Simulation summary

| compound | symmetry | system | functional | remark | result |
|---|---|---|---|---|---|
| Au3Ag4Sn2 | C2/m | (100) surface, 8.9 Å film | DFT (PBEsol) | doubtful | DOS near EF (about ±0.2 eV) 0.333 states/eV per atom |
| Ir4MgSc5 (110) surface | P4/mmm | 8.9 Å thick film | DFT (LDA) | - | DOS near EF (about ±0.2 eV) 0.727 states/eV per atom |
| CrMoN4W2 (11-20) surface | P-6m2 | 5.6 Å thick film | DFT (r2SCAN) | - | DOS near EF (about ±0.2 eV) 0.468 states/eV per atom |
| Ni5Se2Sn | I4/mmm | - | hybrid DFT (HSE06) | - | DOS near EF (about ±0.2 eV) 0.426 states/eV per atom |
| GePrTi (100) surface | P4/nmm | 4.0 Å thick film | DFT (PBEsol) | doubtful | DOS near EF (about ±0.2 eV) 3.375 states/eV per atom |
| Au2GaY3 (110) surface | P4/mmm | 7.5 Å thick film | SG4 | - | DOS near EF (about ±0.2 eV) 0.933 states/eV per atom |
| AlB2-type B2Hf (10-11) surface | - | 19.2 Å thick film | vdW-DF-cx | - | DOS near EF (about ±0.2 eV) 0.161 states/eV per atom |
| Au3Rh2Zn4 (10-10) surface | P-3m1 | 3.7 Å thick film | r2SCAN+D3(BJ)+SOC | doubtful | DOS near EF (about ±0.2 eV) 0.358 states/eV per atom |
| TaTi (100) surface | P4/nmm | 4.9 Å thick film | DFT (r2SCAN) | - | DOS near EF (about ±0.2 eV) 1.198 states/eV per atom |
| RuV2 (0001) surface | P-3m1 | 13.3 Å thick film | DFT (r2SCAN) | - | DOS near EF (about ±0.2 eV) 0.848 states/eV per atom |
| CSb2Ti4 | - | (001) slab, slab thickness of about 14 Å, surface indexed in the ordered cell | DFT (r2SCAN) | - | DOS near EF (about ±0.2 eV) 0.881 states/eV per atom |
| PtNi3 | R-3m | - | HISS | - | DOS near EF (about ±0.2 eV) 0.199 states/eV per atom; spin polarization around the Fermi energy 16.61 %; max. atomic spin moment ms 1.192 μB |
| CoGe4Ir2 (110) surface | C2/m | 9.8 Å thick film | hybrid DFT (HSE06) | - | DOS near EF (about ±0.2 eV) 0.405 states/eV per atom |
| InTi8 (001) surface | I4/mmm | 7.8 Å thick film | vdW-DF-C09 | - | DOS near EF (about ±0.2 eV) 1.439 states/eV per atom |
| YPt5Al2 | I4/mmm | (100) surface, 4.1 Å film | DFT (r2SCAN) | doubtful | DOS near EF (about ±0.2 eV) 0.492 states/eV per atom |
| BNTi2 (100) surface | Cmcm | 6.2 Å thick film | DFT (LDA) | - | DOS near EF (about ±0.2 eV) 0.595 states/eV per atom |